Computed values

Calculations on HgSrBaP₂ [P3m1, #156] with PET-OMAD-S (machine-learned potential) yield a lowest optical phonon at the zone centre (negative if imaginary) of 54.37 cm⁻¹.